1. Rh (#225), cleavage along a (111) plane decorated with F interstitials, F areal density 4.0 nm⁻², i.e. 1 per 4 in-plane primitive cells, uncharged cell, interlayer spacing 2.19 Å at the cut: RPBE on rescaled r2SCAN geometries (remark: not checked against measurements; may be of another magnetic state) change in the work of rigid separation from the pure host value, per fluorine atom -3.67 eV, σ_max of the rigid traction–separation curve (estimated at the r²SCAN peak position) 13.3 GPa, relative change in peak traction compared with the pure crystal, estimated at the r2SCAN peak opening -55.3 %